[r²SCAN] Co16Ta6Ge7 (Fm-3m): calculated density = 11.61 g/cm3, formation energy with respect to competing phases = 94 meV/atom, E_coh per atom = 5.40 eV per atom, DOS at the Fermi level = 0.54 per eV per atom
[r²SCAN+rVV10] SrInI3 (Cmcm): calculated density = 4.62 g/cm3, formation energy with respect to competing phases = 24 meV/atom, E_coh per atom = 3.14 eV per atom
[r²SCAN] CuHfGeAs (P4/nmm): calculated density = 9.89 g/cm3, formation energy with respect to competing phases = 19 meV/atom, E_coh per atom = 4.81 eV per atom, DOS at the Fermi level = 0.13 per eV per atom
[r²SCAN] TiPt3Cu2 (Cmmm): calculated density = 15.06 g/cm3, formation energy with respect to competing phases = 16 meV/atom, E_coh per atom = 5.54 eV per atom, DOS at the Fermi level = 0.38 per eV per atom
[r²SCAN] Ta4N5 (I4/m): calculated density = 13.12 g/cm3, formation energy with respect to competing phases = 52 meV/atom, E_coh per atom = 7.47 eV per atom, DOS at the Fermi level = 0.16 per eV per atom
[r²SCAN] Cs2Ba2O3 (R-3m): calculated density = 5.31 g/cm3, formation energy with respect to competing phases = 9 meV/atom, E_coh per atom = 4.04 eV per atom
[r²SCAN] Ga3ZnTi5 (P63/mcm): calculated density = 6.01 g/cm3, formation energy with respect to competing phases = 15 meV/atom, E_coh per atom = 4.17 eV per atom, DOS at the Fermi level = 0.66 per eV per atom
[r²SCAN+rVV10] GdNaCl4 (P-1): calculated density = 3.59 g/cm3, formation energy with respect to competing phases = 8 meV/atom, E_coh per atom = 4.28 eV per atom
[r²SCAN] Cu2PbTeS2 (Cmc21): calculated density = 6.14 g/cm3, formation energy with respect to competing phases = 93 meV/atom, E_coh per atom = 3.39 eV per atom, DOS at the Fermi level = 0.79 per eV per atom
[r²SCAN] CoMgDy4 (F-43m): calculated density = 7.96 g/cm3, DOS at the Fermi level = 0.83 per eV per atom
[r²SCAN] Ca3InN (Pm-3m): calculated density = 3.46 g/cm3, formation energy with respect to competing phases = 52 meV/atom, E_coh per atom = 3.46 eV per atom, DOS at the Fermi level = 0.59 per eV per atom
[r²SCAN] TiTbSi (P4/nmm): calculated density = 6.26 g/cm3, formation energy with respect to competing phases = -33 meV/atom, DOS at the Fermi level = 0.41 per eV per atom
[r²SCAN] lithium niobite (P63/mmc): calculated density = 5.75 g/cm3, formation energy with respect to competing phases = -116 meV/atom, E_coh per atom = 6.03 eV per atom
[r²SCAN] Ga6Mn5 (C2/m): calculated density = 6.96 g/cm3, formation energy with respect to competing phases = 40 meV/atom, E_coh per atom = 3.20 eV per atom, DOS at the Fermi level = 0.47 per eV per atom
[r²SCAN] CaNi2SnAs (I4mm): calculated density = 6.42 g/cm3, formation energy with respect to competing phases = 92 meV/atom, E_coh per atom = 4.05 eV per atom, DOS at the Fermi level = 0.60 per eV per atom
[r²SCAN] Ti8C5 (R-3m): calculated density = 4.58 g/cm3, formation energy with respect to competing phases = 21 meV/atom, E_coh per atom = 6.66 eV per atom, DOS at the Fermi level = 0.34 per eV per atom